Computed values

Formula & System & Method & Remark & Result \\
\hline
melt-quenched amorphous InGaZnO$_{4}$ (quench rate 3 K/ps) & O atom (bonded to 1 In and 2 Ga; 3.90 Å from the defect) at interstitial H (charge -1; as a hydroxyl; nearest metals Ga at 2.4 Å, In at 2.5 Å, Zn at 2.6 Å, In at 2.6 Å and Ga at 3.5 Å) & r2SCAN & such values missed their lab check; a learned potential made the glass; metals trap two of the electrons, and in HSE06 such forms are almost never as stable as charge +1; includes a lasting rearrangement of the glass & quadrupole coupling C_Q of ¹⁷O 4.36 MHz; field-gradient asymmetry η 0.87 \\
α-cristobalite SiO2(101) with 4.9 single silanols per nm² & O atom (in C2H7O2Si; bonded to O and Si) of the adsorbed product of the step O-SiMe2(NMe2)* + H2O2 → O-SiMe2(OOH)* + HNMe2 (earlier: SiMe2(NMe2)2 binds at O-H and loses NMe2 as HNMe2), coverage 0.61 per nm² & PBEsol ΔSCF on r²SCAN+rVV10 geometries & its lab check passed, but had no case like this; the product may have lower forms; less sure, as electrons probably drifted into a level that the hole pulls down & core-level O 1s binding energy (from the vacuum level of the adsorbate-free surface, calibrated to one measured line) 538.86 eV; core-level O 1s binding-energy shift (relative to the substrate's own line) 0.92 eV \\
Mg/Sn co-substituted wurtzite AlN with cation-site fractions of 12.5% Mg and 12.5% Sn & no applied stress, one SQS realization with cell contents Al$_{36}$Mg$_{6}$Sn$_{6}$N$_{48}$ & r²SCAN+rVV10 & this method missed its lab check & optical permittivity perpendicular to c 4.58; optical permittivity along c 4.83 \\
reaction SiH3N(CH3)2* → SiH2N(CH3)2* + H* on Co/Si-terminated CoSi(100) precovered with 1.3 iPr-amd per nm² & 1.56 nm² cell, iPr-amd: N,N'-diisopropylacetamidinate & harmonic transition-state theory on RPBE//rev-vdW-DF2 & it may split as it lands; may be too fast, as any rise to the separated fragments isn't counted; the reactant is unbound in this method, so this means little & log10 of the forward rate constant in s⁻¹ (200 °C) 12.7; log10 of the forward rate constant in s⁻¹ (300 °C) 12.8; log10 of the forward rate constant in s⁻¹ (400 °C) 12.8 \\
SiH$_{2}$I$_{2}$/Si(111):CH$_{3}$, with each top-layer Si bonded to a single CH$_{3}$ & adsorbed as the whole molecule, 0.87 per square nanometre & HSE06-D3//r²SCAN+rVV10 & not checked against measurements & adsorption energy (negative if bound) -0.46 eV \\
SiOCN (amorphous, 11 at% H, model formula Si$_{40}$O$_{40}$N$_{18}$C$_{10}$H$_{14}$) & reaction Si-C + HF → Si-F + H-C of one molecule with one Si-C bond, at one 1.98 Å bond picked for a low transition state, with the attacked Si bonded to 2 O, 1 N and 1 C, and the leaving C to 2 H and 2 Si at angles of 97°, 109° and 140° to the bond & transition-state theory on r²SCAN+rVV10 & not checked against measurements; the glass is a bond-switching model; may be several orders of magnitude too high; no tunnelling or back reaction & log10 of the rate constant in s⁻¹ (once the molecule is beside the bond, 25 °C) -4.7; log10 of the rate per bond in s⁻¹ (in equilibrium with the gas at 1 bar, 25 °C) -4.7 \\
bare Rh(111) & surface Rh atom (bonded to H and 9 Rh; level with the adsorbate-free surface's top heavy atom; one of 2 alike) beside reacted SiH2I2 (split into SiH (on Rh), H (on Rh) and 2 × I (on Rh)), coverage 1.01 per nm² & RPBE ΔSCF on r²SCAN+rVV10 geometries & its lab check passed, but had no case like this; other products may be lower & core-level Rh 3d5/2 binding energy (from the Fermi level, calibrated to one measured line) 306.74 eV; core-level Rh 3d5/2 binding-energy shift (relative to the substrate's own line) -0.48 eV \\
β-Si$_{3}$N$_{4}$(0001) surface with 6.0 NH$_{2}$ and 6.0 NH groups per nm² & Hf atom (in Cl4H5HfN3Ta; bonded to 3 N, and to 4 N of the surface) of the adsorbed product of the step Hf-N-H* + TaCl5 → Hf-N-TaCl4* + HCl (earlier: HfCl4 binds at N-H and loses Cl as HCl, then NH3 replaces the grafted group's Cl with NH2, releasing HCl (three times)), adsorbed at a surface density of 0.67 × 10¹⁴ per cm² & r²SCAN ΔSCF on r²SCAN+rVV10 geometries & not checked against measurements; the product may have lower forms; less sure for a transition metal in a compound & core-level Hf 4f7/2 binding-energy shift (relative to Hf bonded to 4 Cl in gaseous HfCl4) -4.87 eV; initial-state part of the Hf 4f7/2 shift (relative to Hf bonded to 4 Cl in gaseous HfCl4) -3.53 eV; final-state (screening) part of the Hf 4f7/2 shift (relative to Hf bonded to 4 Cl in gaseous HfCl4) -1.34 eV \\